With r²SCAN, we obtain for ThGa₂BeN₄ (space group #152) a ρ_calc of 7.70 g/cm^3, a decomposition energy ΔEd (compound minus competing phases) of 225 meV/atom and an energy of cohesion of 5.21 eV/atom.
With r2SCAN+rVV10, we obtain for Be4PoTe3 (space group R3m) a net spin moment of 0.0 μ_B/atom.